Formula & Space group & Theory & Calculated VBM–CBM gap [eV] & experiment \\
\hline
ZnAl2S4 & Fd-3m & G0W0 with spin-orbit coupling & 4.0 & band gap = 3.42 eV (spinel) \\
AlGeS & R-3m & r²SCAN+D4 & 0.6 & - \\
FrNOSi & Cmce & HSE06 hybrid DFT & 2.9 & - \\
InLiS$_5$Zn$_3$ & P1 & r2SCAN meta-GGA & 2.3 & - \\